Computed values

| compound | symmetry | expt. | functional | remark | calculated E_g [eV] |
|---|---|---|---|---|---|
| KSbO2 | C2/c | - | DFT-r2SCAN | - | 2.27 |
| Sc2AlF9 | P-3m1 | - | DFT-HSE06 | - | 8.98 |
| CdAlBSe4 | I-4 | - | r²SCAN+rVV10 | - | 2.41 |
| LiBiMgCl6 | R3 | - | an optimally tuned hybrid with spin-orbit coupling | - | 5.08 |
| Cd4SiSe6 | Cc | band gap = 1.95 eV (monoclinic) | r²SCAN+rVV10 | - | 1.31 |
| TlCuSc2Se4 | R3m | - | r²SCANh | - | 1.41 |
| thallium pertechnetate | I4_1/a | - | DFT-HSE06 | - | 2.83 |
| cesium metaphosphate | Pnma | - | GW (G0W0@r²SCAN) | - | 8.37 |
| SmCuGa3 | I4mm | - | DFT-r2SCAN | 4f levels left out | 0.00 |
| TlBiO2 | P2/c | - | DFT-HSE06 | - | 1.62 |
| RhSn4 | P3_121 | - | DFT-r2SCAN | - | 0.00 |
| Mg2ZnAs2 | P3m1 | - | DFT-r2SCAN | - | 0.97 |
| potassium tetrahydridozincate | P2_1/m | - | DD-r²SCANH with spin-orbit coupling | - | 6.90 |
| HfSnO4 | Cmmm | - | an optimally tuned hybrid with spin-orbit coupling | - | 4.93 |
| Be(OH)2 | P-4m2 | - | DFT-HSE06 | - | 6.66 |
| ferroelectric LiNbO3 | R3c | optical gap = 3.8 eV (single crystal, onset of fundamental absorption, approximate) | DFT-HSE06 | - | 5.03 |